Calculated properties

Q: What does ωB97M-V/SMD//B3LYP-D4 give for Si–F bond cleavage in Si(OH)3-F by H2O in aqueous solution (no further explicit waters, etchant at 1 mol/L, associative path) (remark: this method missed its lab check)?
A: The ΔE_elec of the reactant complex vs. separated reactants is -22.2 kJ/mol, the electronic energy ΔE of the first TS (formation of the silicon-oxygen bond) with the isolated reactants as zero is 6.2 kJ/mol, the electronic energy of INT (adduct) relative to infinitely separated reactants is -6.0 kJ/mol, the relative electronic energy of transition state 2 (Si-F scission and H transfer, separated reactants as zero) is 91.9 kJ/mol and the E_elec(PC) rel. to isolated reactants is 12.4 kJ/mol.

Task: estimate the r2SCAN on HSE06 geometries result for B on the Si site neighboring vanadium on the Si site in 4H-silicon carbide (4H polytype, charge -1, spin 1/2, on the hexagonal site of Si and the quasi-cubic site of Si, about C1 symmetry, nucleus: Si with 4 C at 1.88 to 1.90 Å, 3.01 Å from the atom with the most spin).
Answer: net spin within the atom's Voronoi cell 0.007 electrons

Q: What does PBEsol (partly with r2SCAN force constants) + T-matrix give for an interstitial Pd atom in silicon-I (charge-neutral) (remark: not checked against measurements; rough, as an atom is too loosely held to be harmonic)?
A: The lowest resonance frequency of phonon scattering from scattering phase shifts, sharp and broad resonances alike is 1.2 THz.

Q: What does HSE06 hybrid DFT give for Ta on the Mg site in MgZn7Se8 (space group F-43m) (chemically ordered alloy) (remark: spin-orbit coupling matters here, and is left out; less sure for a partly filled d or f shell; the host's gap may be too narrow)?
A: The ε(3+/2+) − Ev is 0.47 eV, the Ec − ε(3+/2+) is 2.02 eV, the ε(2+/+) − Ev is 0.98 eV and the Ec − ε(2+/+) is 1.52 eV.

Q: What does optB88-vdW//rev-vdW-DF2 give for the reaction Ti(CH3)2Cp2* + H* → Ti(CH3)2(Cp)* + CpH* on Si-terminated C49-TiSi2(021) (axes a < c < b) (remark: the same calculation in rev-vdW-DF2 missed its lab check; the saddle is only one stage's, and another may be higher; the barrier may be far too high, as the path may not begin at the reactant's lowest pose; DFT didn't follow the whole path)?
A: The activation energy relative to the separately adsorbed reactants is 1.97 eV.

Task: estimate the harmonic transition-state theory on rev-vdW-DF2 result for the reaction H2* → 2 H* on Si-terminated Mo3Si(110) precovered with 17.7 H per nm² (lateral cell area: 1.35 nm²) (remark: this method missed its lab check on clean surfaces' barriers; an adsorbed state may be short-lived; the layer rearranges into a higher form than its reference, and a lower one may exist; the search may have missed a lower arrangement of the layer).
Answer: lg(k_fwd/s⁻¹) at 200 °C 8.0, lg(k_fwd/s⁻¹) at 300 °C 8.8 and lg(k_fwd/s⁻¹) at 400 °C 9.5

Q: What does BEEF-vdW on rescaled rev-vdW-DF2 geometries give for O/NbSi2(10-12) with Si termination, O present as an atomic layer (9.8 O atoms per nm²) (remark: the same calculation in rev-vdW-DF2 missed its lab check on pure metals; the layer reconstructs the surface, and other reconstructions may be lower; metastable, as a structure with one of the layer's atoms under the surface lies lower)?
A: The average O adsorption energy referenced to gaseous H2O less H2, negative if exothermic is -1.28 eV.

Q: What does DFT (PBEsol) give for Zn adatom at a close-packed Ag(100) step (remark: the same calculation in r2SCAN+rVV10 missed its lab check on metal adatoms)?
A: The adatom adsorption energy at the lower step edge, referenced to the isolated atom (negative if bound) is -1.655 eV.

Q: What does PBEsol ΔSCF on HSE06 geometries give for a Ga atom (bonded to 4 N at 1.88 to 2.34 Å; 2.0 Å from the defect's centre; 0.9 Å into the GaN from the interface at the N face (000-1) of GaN) at interstitial H (charge +1; 2.8 Å into the GaN from the interface at the N face (000-1) of GaN) in a stack of pseudomorphic Al0.25Ga0.75N on GaN(0001) (remark: atoms' shifts narrowly missed their lab check; one small model of the interface; the alloy is an ordered stand-in)?
A: The change in the same atom's Ga 2p binding energy on introducing the defect is 1.03 eV, the initial-state contribution to the Ga 2p core-level shift relative to the same atom without the defect is 1.17 eV and the final-state term of ΔEB(Ga 2p) relative to the same atom in the defect-free model is -0.14 eV.

Q: What does PBEsol on rescaled r2SCAN geometries give for an added carbon atom in amorphous TaN (mean of the supercells, without zero-point correction) (remark: not checked against measurements; the glass itself settled at a site, which makes this unsure; a most stable site has a host atom moved to another place, and a lower one may have been missed; a learned potential made the glass)?
A: The per-atom solution energy at the ground-state site, relative to diamond is -0.87 eV.

Task: estimate the optB86b-vdW on r2SCAN geometries result for Rh interstitial migration in tantalum (space group P42/mnm) (remark: not checked against measurements).
Answer: formation energy of the highest transition state for Rh migration, referenced to bulk Rh 2.97 eV

Q: What does LAK on r2SCAN geometries give for a Zn atom (bonded to 4 O; 3.96 Å from the defect) (the lower in coupling of 2 such) at an O vacancy holding one H (charge +1; as H on metal; the missing O was bonded to 3 Ga; nearest metals Ga at 1.9 Å, Ga at 2.4 Å, Ga at 2.8 Å, Zn at 2.9 Å and Zn at 3.4 Å) in a-GaZnO (Ga:Zn = 1:1) (remark: such values missed their lab check; a learned potential made the glass)?
A: The ⁶⁷Zn quadrupolar coupling constant C_Q is -17.2 MHz.

Q: What does rev-vdW-DF2 give for an adlayer of atomic Cl on Al-terminated Ni2Al3(10-11) (1.21 nm² cell) (remark: the surface itself rearranges; at best metastable in rev-vdW-DF2; may be far too high, as forms that rebuild the surface were set aside)?
A: The Φ at 12.4 adsorbates per nm² is 5.53 eV and the Bader net charge per adsorbed species (mean) at 12.4/nm² is -0.82 e.

Task: estimate the HSE06 (relaxed in HSE06) result for fluorine substituting for oxygen in amorphous indium gallium zinc oxide (In:Ga:Zn = 3:2:1) (at an O site originally bonded to Ga at 1.88 Å, Zn at 2.15 Å, In at 2.17 Å, Ga at 2.25 Å) (remark: a learned potential made the glass; not checked against measurements; one site in one model).
Answer: Fermi level, counted upwards from the conduction band minimum, at which the ion takes two electrons and parts into a neutral O vacancy and a distant ion (charge +1) 0.37 eV

Task: estimate the DFT (PBEsol) result for α-In2Se3-type AlInSeTe2 monolayer, atomic planes Te/Al/Se/In/Te from bottom to top (relative to the polar form with its fourfold metal at the bottom, AbCaB form (both metals sixfold, middle anion centred), on the polar lattice) (remark: not checked against measurements; the gap closes away from the polar form, so it's sensitive to the k-mesh).
Answer: ΔE relative to the polar phase 454.92 meV per 5-atom cell

Q: What does a mean-field microkinetic model on RPBE//rev-vdW-DF2 (worse than guessing on published processes) give for thermal ALD of Rh on Rh(100) from Rh(C2H4)2(acac), then SiH4 (doses: 10 Pa for 2 s then 100 Pa for 10 s, with 5 s purges, acac: acetylacetonate) (remark: this model missed its lab check; the model has no sink for the precursor's carbon, so any that stays limits growth; no growth of Rh, with solid Si favoured; that may be false, as this functional puts deposition too far uphill)?
A: The net number of Rh atoms deposited per unit area per cycle at 100 °C is 0.00 atoms/nm², the net number of Rh atoms deposited per unit area per cycle at 200 °C is 0.00 atoms/nm², the net number of Rh atoms deposited per unit area per cycle at 300 °C is 0.00 atoms/nm² and the net number of Rh atoms deposited per unit area per cycle at 400 °C is 0.00 atoms/nm².

Task: estimate the r2SCAN on HSE06 geometries result for Hf on Al's site next to Hf on Al's site in θ-Al2O3 (space group C2/m) (charge +1, spin 1/2, on the Al site with 6 O at a mean 1.93 Å and the Al site with 6 O at a mean 1.93 Å, about Cs symmetry, nucleus: Al with 4 O at 1.74 to 1.75 Å, 3.31 Å from the atom with the most spin).
Answer: ²⁷Al quadrupolar coupling constant 3.36 MHz and net spin within the atom's Voronoi cell 0.004 electrons

Q: What does DFT (PBEsol) give for Co (space group Fm-3m) (in shear on (111) along [-1-12], other stresses relaxed) (remark: past the first instability in PBEsol)?
A: The minimum Co–Co distance at maximum stress among atoms that are neighbors in the unstrained crystal is 2.29 angstrom and the d_max(Co–Co) at peak stress over the neighbour pairs of the undeformed lattice is 2.69 angstrom.

Q: What does r2SCAN meta-GGA give for a Ga atom (bonded to 4 O; 2.78 Å from the defect) at interstitial H (charge -1; as a hydroxyl; nearest metals Zn at 2.4 Å, Zn at 2.4 Å, Ga at 2.8 Å, In at 2.9 Å and Ga at 3.0 Å) in amorphous mixed oxide of indium, gallium and zinc in the atomic proportions 2:1:1 (remark: not checked against measurements; a learned potential made the glass; it may ionize in a larger cell; metals trap two of the electrons, and in HSE06 such forms are almost never as stable as charge +1; without the cell's charged background, about 0.2 eV higher per unit of positive charge; with the core hole its sign may differ)?
A: The Ga 1s XPS binding energy shift (initial-state approximation) referenced to the mean of all Ga sites in the defect-free film is -0.02 eV and the initial-state chemical shift of the Ga 1s XPS binding energy from the same atom's defect-free value is 0.02 eV.

Task: estimate the ωB97M-V/SMD//B3LYP-D4 result for the aqueous cleavage of the Si-O bond of SiF3-OHf(OH)3 (a cluster model of a silicate of Hf) by HF (3 further explicit waters, etchant at 1 mol/L, associative path) (remark: this method missed its lab check; the metal has fewer neighbors than in many solids, so may react far more easily than its film; the metal may hold too few waters; forms with a further bridge, which can be much lower, were left out).
Answer: Δ‡G at 25 °C (greatest increase from the reactants or any preceding local minimum) 43.3 kJ/mol and log10 of the Eyring rate constant per bond (s⁻¹) at 25 °C and 1 M etchant 5.2

Q: What does HSE06 hybrid DFT give for Al on the Zr site neighboring N on the O site in HZO (space group Pc) (polar orthorhombic phase, Hf and Zr in alternate (001) planes, charge +1, spin 1/2, on the O site with 1 Hf and 2 Zr at a mean 2.11 Å, about C1 symmetry, nucleus: N with 1 O at 1.41 Å, 1 Al at 1.93 Å and 1 Hf at 2.34 Å, part of the defect and with the most spin)?
A: The ¹⁴N Fermi contact hyperfine constant is 33.3 MHz, the ¹⁴N dipolar HFCC A_dip (A∥ = A_iso + 2A_dip) is 42.2 MHz, the ¹⁴N nuclear quadrupole coupling constant is -6.72 MHz, the η_EFG is 0.62, the net spin within the atom's Voronoi cell is 0.816 electrons and the l = 0 projected spin population in the atom's PAW sphere is 0.022 electrons.

Q: What does r2SCAN on r2SCAN+rVV10 geometries give for an O atom (bonded to O, and to Ge of the surface) of intact adsorbed O3 on bare Si0.5Ge0.5(100), with buckled dimers (p(2×2)) (coverage 0.82 per nm²) (remark: one random arrangement of the alloy; at best metastable, as a reacted form is lower; less sure, as electrons probably drifted into a level that the hole pulls down)?
A: The q_Bader(O) with the core hole (hole charge included) is -0.32 e and the Bader electron gain ΔN of the adsorbate in response to core ionization (overestimates the transferred charge) is 0.48.

Task: estimate the PBE0-D3(BJ) on r2SCAN+rVV10 geometries result for one H2O molecule in GeO2 glass (min.-energy site, 1 cell, d(center–nearest atom) = 2.5 Å in pristine glass, min. contact d(H···O) = 2.04 Å) (remark: not checked against measurements; a learned potential made the glass).
Answer: binding energy of the dissolved species in the host (free gas as zero, negative if bound) -1.14 eV

Q: What does PBEsol ΔSCF on HSE06+D3(BJ) geometries give for a Mo atom (bonded to 5 S at 2.35 to 2.39 Å; 2.4 Å from the defect's centre; 3.0 Å into the monolayer MoS2 from the other interface) at an S vacancy (charge -1; spin moment 1 μB; 1.5 Å into the monolayer MoS2 from the interface) in a stack of non-crystalline SiO2 on top of a single MoS2 monolayer (remark: atoms' shifts narrowly missed their lab check; one small model of the interface; the mean of any spin-split line; includes a wider rearrangement of the stack; atoms move off their sites)?
A: The change in the same atom's Mo 3d binding energy on introducing the defect is -0.73 eV.

Q: What does r2SCAN + T-matrix give for As on the Si site in β-silicon nitride (space group P63/m) (q = -3, off-site relaxation to a geometry resembling As_i + neighboring vacancy) (remark: not checked against measurements; the defect's scattering is probably a little low; a charged defect's resonance can depend on the cell's size; this method makes the pure crystal's conductivity far too high)?
A: The lowest resonance frequency of phonon scattering from scattering phase shifts, sharp and broad resonances alike is 3.1 THz.

Q: What does r2SCAN meta-GGA give for N on O's site next to Si on Hf's site in HfO2 (space group Pca21) (charge +1, at a 3-fold site of O, C1 symmetry, local vibrational mode: the highest of 3, shared by the defect's N and Si) (remark: its lab check passed, but had no case like this)?
A: The harmonic wavenumber is 921 cm⁻¹, the harmonic frequency with the defect's ²⁸Si replaced by ³⁰Si is 910 cm⁻¹, the harmonic vibrational frequency with the defect's ¹⁴N replaced by ¹⁵N is 910 cm⁻¹ and the ω_harm (¹⁶O→¹⁸O, one O at 1.67 Å from defect Si) is 918 cm⁻¹.

Q: What does RPBE//r2SCAN+rVV10 give for the reaction Hf* + 4 F* + 2 SiCl4(g) → Hf vacancy + HfF2Cl2(g) + 2 SiFCl3(g) at a top Hf atom (originally bonded to 6 F) on HfF4(-111) (1.78 nm² cell) (remark: r2SCAN+rVV10 missed its lab check on which materials etch)?
A: The total reaction energy per atom removed is 0.67 eV.

Task: estimate the ωB97M-V//r2SCAN+rVV10 result for Hf(NEtMe)4 adsorbed on hydroxylated β-Ga2O3(010), with 5.8 terminal OH and 5.8 bridging OH per nm² (undissociated, 0.49 molecules/nm²) (remark: not checked against measurements; at best metastable, as a reacted form is lower in r2SCAN+rVV10).
Answer: binding energy to the surface (negative if bound) -1.59 eV

Q: What does HSE06 hybrid DFT give for a near-interface Ge dangling-bond defect backed by one Ge and two Si at SiO2 on relaxed Si0.5Ge0.5(001) (0.5 Å into the Si0.5Ge0.5 from interface 2, total charge 0, reaction: Ge-H → bare Ge + H in a nearby bond) (remark: one path at one site in one model; more than one step, with one saddle converged; this method missed its lab check)?
A: The activation energy of the forward reaction is 2.26 eV.

Task: estimate the PBE0-D3(BJ)//ωB97X-D3(BJ) result for the gas-phase dissociative electron attachment e⁻ + NiCl2(tmeda) → NiCl2⁻ + tmeda (tmeda: tetramethylethylenediamine) (remark: not checked against measurements).
Answer: thermochemical threshold Eth(0 K) -0.50 eV

Task: estimate the G0W0@ωB97X-D3(BJ)//ωB97X-D3(BJ) result for gaseous CuF(dmap) (name: (1-dimethylamino-2-propoxo)fluorocopper) (remark: not checked against measurements).
Answer: binding energy of the occupied level numbered 7 from the HOMO, degenerate sets counted once 11.7 eV, binding energy of the occupied level numbered 8 from the HOMO, degenerate sets counted once 12.1 eV, binding energy of the occupied level numbered 9 from the HOMO, degenerate sets counted once 12.2 eV, binding energy of the occupied level numbered 10 from the HOMO, degenerate sets counted once 12.3 eV, binding energy of the occupied level numbered 11 from the HOMO, degenerate sets counted once 12.6 eV and binding energy of the occupied level numbered 12 from the HOMO, degenerate sets counted once 12.8 eV

Task: estimate the PW6B95-D3(BJ)//ωB97X-D3(BJ) result for Pt(CH3)2(CO)2 + SiF2 → Pt(SiF2CH3)(CH3)(CO)2 (insertion, gas phase) (remark: the same calculation in ωB97M-V missed its lab check on transition metals' reaction enthalpies).
Answer: enthalpy change from reactants to products at 298 K -238.5 kJ/mol